We ran PBEsol on an isolated Mn adatom on Ti(0001) under 3% biaxial tensile strain (remark: functionals disagree on its spin) and found that its nearest-neighbour distance to Ti at the saddle point for the most facile hop is 2.08 Å, its saddle-point height over the outermost atom of the clean surface, lowest-energy hopping path is 1.38 Å and its adatom spin moment magnitude (Hirshfeld) at the lowest-barrier hopping saddle point is 0.23 Bohr magnetons.